First-principles data

Compound & Case & Theory & Remark & Result \\
\hline
*CH3CH2CH3 → *CH3CH2CH2 + *H over Ir(111) & - & harmonic transition-state theory on optB88-vdW//rev-vdW-DF2 & the same calculation in rev-vdW-DF2 missed its lab check on barriers & log10 of the rate constant of the forward reaction in s⁻¹ at 200 °C 5.7; log10 of the rate constant of the forward reaction in s⁻¹ at 300 °C 6.9; log10 of the rate constant of the forward reaction in s⁻¹ at 400 °C 7.7; log10 kb (s⁻¹ per site, unit coverages) at 300 °C 6.8; log10 of the reaction probability per gas-surface collision at 300 °C -4.3 \\
Al–O bond scission in AlO* to give Al* and O* on Al-terminated RuAl(100) & - & harmonic transition-state theory on RPBE//rev-vdW-DF2 & - & log10 of the rate constant of the forward reaction in s⁻¹ at 200 °C 0.5; log10 of the rate constant of the forward reaction in s⁻¹ at 300 °C 2.6; log10 of the rate constant of the forward reaction in s⁻¹ at 400 °C 4.2; log10 kb (s⁻¹ per site, unit coverages) at 300 °C 8.5 \\
cyclo[CCH(O)CH2CH2CCHCH2CH2]_ad + O_ad → cyclo[CCH(O)CH2CH2CCHCH2CH]_ad + OH_ad on the (211) surface of Rh & - & harmonic transition-state theory on r2SCAN+rVV10//rev-vdW-DF2 & the same calculation in rev-vdW-DF2 missed its lab check on barriers; the slab's lower magnetic state isn't used & log₁₀(k1/s⁻¹), forward step, per site with θ = 1 for each adsorbed reactant, T = 200 °C -3.6; log₁₀(k1/s⁻¹), forward step, per site with θ = 1 for each adsorbed reactant, T = 300 °C -0.6; log₁₀(k1/s⁻¹), forward step, per site with θ = 1 for each adsorbed reactant, T = 400 °C 1.5; log10 kb (s⁻¹ per site, unit coverages) at 300 °C -7.1 \\
*Al(CH3)ClI → *Al(CH3)Cl + *I on Al3Ta(110) (Al-terminated) & - & harmonic transition-state theory on optB88-vdW//rev-vdW-DF2 & the same calculation in rev-vdW-DF2 missed its lab check on barriers & log10 of the rate constant of the forward reaction in s⁻¹ at 200 °C 9.1; log10 of the rate constant of the forward reaction in s⁻¹ at 300 °C 9.7; log10 of the rate constant of the forward reaction in s⁻¹ at 400 °C 10.2; log10 kb (s⁻¹ per site, unit coverages) at 300 °C 11.7; log10 of the reaction probability per gas-surface collision at 300 °C 0.0 \\
*BH2N(C(CH3)(NCH3))(CH3) → *BHN(C(CH3)(NCH3))(CH3) + *H over Ru(10-15) & - & harmonic transition-state theory on optB88-vdW//rev-vdW-DF2 & the same calculation in rev-vdW-DF2 missed its lab check on barriers & log10 of the rate constant of the forward reaction in s⁻¹ at 200 °C 11.8; log10 of the rate constant of the forward reaction in s⁻¹ at 300 °C 12.0; log10 of the rate constant of the forward reaction in s⁻¹ at 400 °C 12.2; log10 of the reaction probability per gas-surface collision at 300 °C 0.0 \\
loss of one I atom from adsorbed Ti(NH)I2 to the N/Ti-terminated TiN(100) surface, leaving Ti(NH)I* and I* & - & harmonic transition-state theory on rev-vdW-DF2 & this method missed its lab check on barriers; no saddle was found on the path & log10 of the rate constant of the forward reaction in s⁻¹ at 200 °C 4.0; log10 of the rate constant of the forward reaction in s⁻¹ at 300 °C 5.7; log10 of the rate constant of the forward reaction in s⁻¹ at 400 °C 6.9; log10 kb (s⁻¹ per site, unit coverages) at 300 °C 12.6 \\
Al(C2H5)2 + CoCl2 → Al(C2H5)2Cl + CoCl reaction with all species adsorbed on Al/Co-terminated CoAl(110) & - & harmonic transition-state theory on rev-vdW-DF2 & this method missed its lab check on barriers; the saddle has no imaginary mode on a rigid slab; close to its periodic image, so may depend on the cell's size; the saddle is only one stage's, and another may be higher; the barrier may be too low, as DFT didn't follow the whole path; DFT didn't follow the whole path & log₁₀(k1/s⁻¹), forward step, per site with θ = 1 for each adsorbed reactant, T = 200 °C 7.6; log₁₀(k1/s⁻¹), forward step, per site with θ = 1 for each adsorbed reactant, T = 300 °C 8.5; log₁₀(k1/s⁻¹), forward step, per site with θ = 1 for each adsorbed reactant, T = 400 °C 9.2 \\
*CH2CCH → *CHCCH + *H over Cu(111) & - & harmonic transition-state theory on rev-vdW-DF2 & this method missed its lab check on barriers & log10 of the rate constant of the forward reaction in s⁻¹ at 200 °C 0.0; log10 of the rate constant of the forward reaction in s⁻¹ at 300 °C 2.3; log10 of the rate constant of the forward reaction in s⁻¹ at 400 °C 3.8; log10 kb (s⁻¹ per site, unit coverages) at 300 °C 7.0 \\
the reaction MoOBr3* → MoOBr2* + Br* on Mo/N-terminated β-Mo2N(001) & - & harmonic transition-state theory on rev-vdW-DF2 & this method missed its lab check on barriers & log10 of the rate constant of the forward reaction in s⁻¹ at 200 °C 10.4; log10 of the rate constant of the forward reaction in s⁻¹ at 300 °C 10.8; log10 of the rate constant of the forward reaction in s⁻¹ at 400 °C 11.1; log10 kb (s⁻¹ per site, unit coverages) at 300 °C 11.0 \\
the reaction SiHCH3* → SiCH3* + H* on Ni/Si-terminated NiSi(111) & - & harmonic transition-state theory on r2SCAN+rVV10//rev-vdW-DF2 & the same calculation in rev-vdW-DF2 missed its lab check on barriers; the surface itself rearranges; the saddle is mainly another motion than the bond's breaking & log10 of the rate constant of the forward reaction in s⁻¹ at 200 °C 10.7; log10 of the rate constant of the forward reaction in s⁻¹ at 300 °C 11.1; log10 of the rate constant of the forward reaction in s⁻¹ at 400 °C 11.4; log10 kb (s⁻¹ per site, unit coverages) at 300 °C 1.1 \\
the reaction AlFI3* → AlI3* + F* on Al-terminated γ-TiAl(110) & - & harmonic transition-state theory on r2SCAN+rVV10//rev-vdW-DF2 & the same calculation in rev-vdW-DF2 missed its lab check on barriers; the path may rise further; only an estimate, as no saddle converged; the slab's lower magnetic state isn't used; a reactant or product has no intact minimum; further bonds break past the saddle & log10 of the rate constant of the forward reaction in s⁻¹ at 200 °C 2.5; log10 of the rate constant of the forward reaction in s⁻¹ at 300 °C 4.3; log10 of the rate constant of the forward reaction in s⁻¹ at 400 °C 5.5 \\
*CH3C(CH)CH3 → *CH3C(C)CH3 + *H on Al3Ti(110) (Al-terminated) & - & harmonic transition-state theory on r2SCAN+rVV10//rev-vdW-DF2 & the same calculation in rev-vdW-DF2 missed its lab check on barriers & log10 of the rate constant of the forward reaction in s⁻¹ at 200 °C 8.5; log10 of the rate constant of the forward reaction in s⁻¹ at 300 °C 9.3; log10 of the rate constant of the forward reaction in s⁻¹ at 400 °C 9.9; log10 kb (s⁻¹ per site, unit coverages) at 300 °C 10.9 \\
cyclo[CH(SiI)CHCHCHCH](ads) → C5H5(ads) + SiI(ads) over Si-terminated Mo3Si (110) & - & harmonic transition-state theory on r2SCAN+rVV10//rev-vdW-DF2 & the same calculation in rev-vdW-DF2 missed its lab check on barriers; the barrier may be far too high, as the path may not begin at the reactant's lowest pose; no saddle was found on the path & log10 of the rate constant of the forward reaction in s⁻¹ at 200 °C 6.6; log10 of the rate constant of the forward reaction in s⁻¹ at 300 °C 7.9; log10 of the rate constant of the forward reaction in s⁻¹ at 400 °C 8.8; log10 kb (s⁻¹ per site, unit coverages) at 300 °C 7.3 \\
cyclo[C(CHCH3)CHCH(O)CHCHCH]_ad + O_ad → cyclo[C(CHCH2)CHCH(O)CHCHCH]_ad + OH_ad on the (111) surface of Mo & - & harmonic transition-state theory on r2SCAN+rVV10//rev-vdW-DF2 & the same calculation in rev-vdW-DF2 missed its lab check on barriers & log₁₀(k1/s⁻¹), forward step, per site with θ = 1 for each adsorbed reactant, T = 200 °C 4.5; log₁₀(k1/s⁻¹), forward step, per site with θ = 1 for each adsorbed reactant, T = 300 °C 5.9; log₁₀(k1/s⁻¹), forward step, per site with θ = 1 for each adsorbed reactant, T = 400 °C 7.0; log10 kb (s⁻¹ per site, unit coverages) at 300 °C 6.5 \\
loss of one H atom from adsorbed CH3CNCH to the Al/Ir-terminated IrAl(110) surface, leaving CH2CNCH* and H* & - & harmonic transition-state theory on r2SCAN+rVV10//rev-vdW-DF2 & the same calculation in rev-vdW-DF2 missed its lab check on barriers & log10 of the rate constant of the forward reaction in s⁻¹ at 200 °C 2.2; log10 of the rate constant of the forward reaction in s⁻¹ at 300 °C 4.0; log10 of the rate constant of the forward reaction in s⁻¹ at 400 °C 5.2; log10 kb (s⁻¹ per site, unit coverages) at 300 °C 5.0 \\
the reaction Al(N(CH3)2)(Cp)* → Al(N(CH3)2)* + (Cp)* on Al/Sc-terminated Al3Sc(111) & - & harmonic transition-state theory on r2SCAN+rVV10//rev-vdW-DF2 & the same calculation in rev-vdW-DF2 missed its lab check on barriers & log10 of the rate constant of the forward reaction in s⁻¹ at 200 °C 6.7; log10 of the rate constant of the forward reaction in s⁻¹ at 300 °C 7.7; log10 of the rate constant of the forward reaction in s⁻¹ at 400 °C 8.5; log10 kb (s⁻¹ per site, unit coverages) at 300 °C 3.2 \\
reaction H2* + O* → OH* + H* on Si-terminated hexagonal MoSi2(10-11) & - & harmonic transition-state theory on RPBE//rev-vdW-DF2 & - & log₁₀(k1/s⁻¹), forward step, per site with θ = 1 for each adsorbed reactant, T = 200 °C -0.5; log₁₀(k1/s⁻¹), forward step, per site with θ = 1 for each adsorbed reactant, T = 300 °C 1.2; log₁₀(k1/s⁻¹), forward step, per site with θ = 1 for each adsorbed reactant, T = 400 °C 2.3; log10 kb (s⁻¹ per site, unit coverages) at 300 °C 2.7 \\
the reaction SiCl3I* → SiCl2I* + Cl* on Si-terminated TaSi2(10-12) & - & harmonic transition-state theory on r2SCAN+rVV10//rev-vdW-DF2 & the same calculation in rev-vdW-DF2 missed its lab check on barriers & log10 of the rate constant of the forward reaction in s⁻¹ at 200 °C 7.2; log10 of the rate constant of the forward reaction in s⁻¹ at 300 °C 8.1; log10 of the rate constant of the forward reaction in s⁻¹ at 400 °C 8.7; log10 kb (s⁻¹ per site, unit coverages) at 300 °C -3.5; log10 of the reaction probability per gas-surface collision at 300 °C -4.7 \\
loss of one H atom from adsorbed CH3CHCH2 to the Al/Ni-terminated NiAl(110) surface, leaving CH3CHCH* and H* & - & harmonic transition-state theory on RPBE//rev-vdW-DF2 & the reactant is unbound in this method, so this means little & log10 of the rate constant of the forward reaction in s⁻¹ at 200 °C 4.1; log10 of the rate constant of the forward reaction in s⁻¹ at 300 °C 5.6; log10 of the rate constant of the forward reaction in s⁻¹ at 400 °C 6.6 \\
*CCHCH2CH(O)CHC → *CCHCH(O)CH2CC + *H over W(110) & - & harmonic transition-state theory on optB88-vdW//rev-vdW-DF2 & the same calculation in rev-vdW-DF2 missed its lab check on barriers & log10 of the rate constant of the forward reaction in s⁻¹ at 200 °C 7.8; log10 of the rate constant of the forward reaction in s⁻¹ at 300 °C 8.7; log10 of the rate constant of the forward reaction in s⁻¹ at 400 °C 9.4; log10 kb (s⁻¹ per site, unit coverages) at 300 °C 0.6 \\
breakup of surface-bound SiHBr into surface-bound SiBr and H fragments on (021)-oriented, Si-terminated C49 TiSi2 (crystal axes chosen so that a < c < b) & - & harmonic transition-state theory on optB88-vdW//rev-vdW-DF2 & the same calculation in rev-vdW-DF2 missed its lab check on barriers & log10 of the rate constant of the forward reaction in s⁻¹ at 200 °C 10.0; log10 of the rate constant of the forward reaction in s⁻¹ at 300 °C 10.5; log10 of the rate constant of the forward reaction in s⁻¹ at 400 °C 10.9; log10 kb (s⁻¹ per site, unit coverages) at 300 °C 6.9 \\
the reaction CH3CCH* → CH3CC* + H* on Si-terminated NbSi2(10-12) & - & harmonic transition-state theory on optB88-vdW//rev-vdW-DF2 & the same calculation in rev-vdW-DF2 missed its lab check on barriers & log10 of the rate constant of the forward reaction in s⁻¹ at 200 °C 1.2; log10 of the rate constant of the forward reaction in s⁻¹ at 300 °C 3.3; log10 of the rate constant of the forward reaction in s⁻¹ at 400 °C 4.7; log10 kb (s⁻¹ per site, unit coverages) at 300 °C 1.5; log10 of the reaction probability per gas-surface collision at 300 °C 0.0 \\
the reaction CoCp(CO)2* → CoCp(CO)* + CO* on Si-terminated CoSi2(111) & - & harmonic transition-state theory on optB88-vdW//rev-vdW-DF2 & the same calculation in rev-vdW-DF2 missed its lab check on barriers & log10 of the rate constant of the forward reaction in s⁻¹ at 200 °C 3.9; log10 of the rate constant of the forward reaction in s⁻¹ at 300 °C 5.5; log10 of the rate constant of the forward reaction in s⁻¹ at 400 °C 6.6; log10 kb (s⁻¹ per site, unit coverages) at 300 °C -2.6; log10 of the reaction probability per gas-surface collision at 300 °C -1.8 \\
reaction iPr-dad* → CH3CH(CH3)NCHCNCH(CH3)CH3* + H* on Si-terminated NiSi2(111) & iPr-dad: 1,4-diisopropyl-1,4-diazabutadiene & harmonic transition-state theory on RPBE//rev-vdW-DF2 & - & log10 of the rate constant of the forward reaction in s⁻¹ at 200 °C 0.6; log10 of the rate constant of the forward reaction in s⁻¹ at 300 °C 2.7; log10 of the rate constant of the forward reaction in s⁻¹ at 400 °C 4.3; log10 kb (s⁻¹ per site, unit coverages) at 300 °C 7.4; log10 of the reaction probability per gas-surface collision at 300 °C -9.4 \\
H abstraction from SiH2OC(CH3)(CHC(CH3)(O))* by the Ru/Si-terminated CsCl-type RuSi(110) surface to give SiHOC(CH3)(CHC(CH3)(O))* and H* & - & harmonic transition-state theory on rev-vdW-DF2 & this method missed its lab check on barriers & log10 of the rate constant of the forward reaction in s⁻¹ at 200 °C 9.3; log10 of the rate constant of the forward reaction in s⁻¹ at 300 °C 10.0; log10 of the rate constant of the forward reaction in s⁻¹ at 400 °C 10.6; log10 kb (s⁻¹ per site, unit coverages) at 300 °C 10.7 \\
elementary step HCHO* → HCO* + H* on the Si-terminated (011) surface of MnP-type RhSi (axes b < a < c) & - & harmonic transition-state theory on optB88-vdW//rev-vdW-DF2 & the same calculation in rev-vdW-DF2 missed its lab check on barriers & log10 of the rate constant of the forward reaction in s⁻¹ at 200 °C 3.6; log10 of the rate constant of the forward reaction in s⁻¹ at 300 °C 5.2; log10 of the rate constant of the forward reaction in s⁻¹ at 400 °C 6.3; log10 kb (s⁻¹ per site, unit coverages) at 300 °C 7.9; log10 of the reaction probability per gas-surface collision at 300 °C 0.0 \\
reaction Al(C2H5)(acac)* → Al(acac)* + C2H5* on Al/Rh-terminated RhAl(110) & acac: acetylacetonate & harmonic transition-state theory on r2SCAN+rVV10//rev-vdW-DF2 & the same calculation in rev-vdW-DF2 missed its lab check on barriers & log10 of the rate constant of the forward reaction in s⁻¹ at 200 °C 4.7; log10 of the rate constant of the forward reaction in s⁻¹ at 300 °C 6.5; log10 of the rate constant of the forward reaction in s⁻¹ at 400 °C 7.8; log10 kb (s⁻¹ per site, unit coverages) at 300 °C 7.4 \\
reaction SiCH3* → CH3* + Si* on Si-terminated PtSi(011) (axes b < a < c) & - & harmonic transition-state theory on optB88-vdW//rev-vdW-DF2 & the same calculation in rev-vdW-DF2 missed its lab check on barriers & log10 of the rate constant of the forward reaction in s⁻¹ at 200 °C -2.1; log10 of the rate constant of the forward reaction in s⁻¹ at 300 °C 0.6; log10 of the rate constant of the forward reaction in s⁻¹ at 400 °C 2.5; log10 kb (s⁻¹ per site, unit coverages) at 300 °C -2.2 \\
SiF2CH3(ads) → CH3(ads) + SiF2(ads) on Si-terminated t-WSi2(112) & - & harmonic transition-state theory on optB88-vdW//rev-vdW-DF2 & the same calculation in rev-vdW-DF2 missed its lab check on barriers; only an estimate, as no saddle converged & log10 of the rate constant of the forward reaction in s⁻¹ at 200 °C 1.0; log10 of the rate constant of the forward reaction in s⁻¹ at 300 °C 2.9; log10 of the rate constant of the forward reaction in s⁻¹ at 400 °C 4.2; log10 kb (s⁻¹ per site, unit coverages) at 300 °C 2.4 \\
SiH2Cl* ⟶ SiHCl* + H* at the Ni-terminated (100) facet of δ-phase Ni2Si (lattice constants b < a < c) & - & harmonic transition-state theory on rev-vdW-DF2 & this method missed its lab check on barriers & log10 of the rate constant of the forward reaction in s⁻¹ at 200 °C 10.7; log10 of the rate constant of the forward reaction in s⁻¹ at 300 °C 11.2; log10 of the rate constant of the forward reaction in s⁻¹ at 400 °C 11.6; log10 kb (s⁻¹ per site, unit coverages) at 300 °C 12.9 \\
surface reaction Ta(NH)Cl2(ads) → Ta(HCl)NCl(ads) on N-terminated ε-TaN(10-11) & - & harmonic transition-state theory on optB88-vdW//rev-vdW-DF2 & the same calculation in rev-vdW-DF2 missed its lab check on barriers; only an estimate, as no saddle converged; further bonds break past the saddle & log10 of the rate constant of the forward reaction in s⁻¹ at 200 °C -12.8; log10 of the rate constant of the forward reaction in s⁻¹ at 300 °C -8.2; log10 of the rate constant of the forward reaction in s⁻¹ at 400 °C -4.9; log10 kr (s⁻¹) for the reverse reaction at 300 °C 11.5 \\